DFT results

## Fe6BeSi (P-6m2), (20-21) surface
r²SCAN results
surface formation energy: 2.2 J m-2

## chromium monoarsenide(110) slab (P4/nmm)
r²SCAN results
surface formation energy: 0.7 J m-2

## K3SbTe3Se(11-20) slab (R3m)
r²SCAN+rVV10 results
surface formation energy: 0.3 J m-2

## Cu12GeV4S16(10-10) slab (R3m)
r²SCAN results
surface formation energy: 0.4 J m-2

## AlFe6Si(001) slab (P4/mmm)
r²SCAN results
surface formation energy: 2.3 J m-2

## InGaGe2Te (C2221), (130) surface
r²SCAN+rVV10 results
surface formation energy: 0.7 J m-2

## BiSnCdAgSr2(10-12) slab (P3m1)
r²SCAN+rVV10 results
surface formation energy: 0.8 J m-2

## trilithium vanadate(110) slab (Pmn21)
r²SCAN results
surface formation energy: 0.5 J m-2

## ZnMn8Ti2Hf(010) slab (Cm)
r²SCAN results
surface formation energy: 1.7 J m-2

## Bi4SnIn2Cd(101) slab (I-42m)
r²SCAN+rVV10 results
surface formation energy: 0.5 J m-2

## TiCsS2(114) slab (I-4m2)
r²SCAN results
surface formation energy: 0.2 J m-2

## BaB6O(001) slab (P4/mmm)
r²SCAN results
surface formation energy: 1.5 J m-2

## Co3Mn(111) slab (Fm-3m)
r²SCAN results
surface formation energy: 2.4 J m-2

## Tb2OI2(10-17) slab (R-3m)
r²SCAN+rVV10 results
surface formation energy: 0.3 J m-2

## Mo3Al2C (P4132), (110) surface
r²SCAN results
surface formation energy: 2.2 J m-2

## HgAu3V10Nb2(100) slab (Pmmm)
GGA-PBEsol results
surface formation energy: 2.3 J m-2

## RhCo2(110) slab (Fd-3m)
r²SCAN results
surface formation energy: 2.4 J m-2

## Bi2Ba6O11(101) slab (P1)
r²SCAN results
surface formation energy: 0.8 J m-2

## Fr2RbScF6 (Fm-3m), (111) surface
r²SCAN results
surface formation energy: 0.3 J m-2

## MnV5Nb2SiB4(001) slab (Imm2)
r²SCAN results
surface formation energy: 1.4 J m-2

## HfCo3 (R-3m), (11-20) surface
r²SCAN results
surface formation energy: 2.4 J m-2

## Sn2Pd2Co2ScLi(100) slab (P4mm)
r²SCAN results
surface formation energy: 1.3 J m-2

## Al5Ag38Ta8Sc29(001) slab (P4/mmm)
r²SCAN results
surface formation energy: 1.4 J m-2

## GaVTi2(10-13) slab (P-6m2)
r²SCAN results
surface formation energy: 2.0 J m-2